First-principles data

DD-PBE0 on HSE06 geometries predicts that a substitutional Mn impurity at the Al site in wurtzite AlN (charge 0, spin 2, about C3v symmetry, nucleus: Al with 4 N at 1.89 to 1.90 Å, 3.06 Å from the atom with the most spin, mean of 3 alike) has an e²qQ/h of ²⁷Al of 1.76 MHz and a Voronoi spin population of the atom of 0.003 electrons.